Simulation summary

Calculations on the gas-phase ligand exchange WF6 + SiH2I2 → WF5I + SiH2FI with ωB97M-V//ωB97X-D3(BJ) (remark: not checked against measurements) yield a Δ$_{r}$H(298 K) of 12.0 kJ/mol, a reaction Gibbs energy Δ$_{r}$G at 100 °C and 1 bar of 4.1 kJ/mol, a reaction Gibbs energy Δ$_{r}$G at 200 °C and 1 bar of 2.2 kJ/mol, a reaction Gibbs energy Δ$_{r}$G at 300 °C and 1 bar of 0.2 kJ/mol and a reaction Gibbs energy Δ$_{r}$G at 400 °C and 1 bar of -1.7 kJ/mol.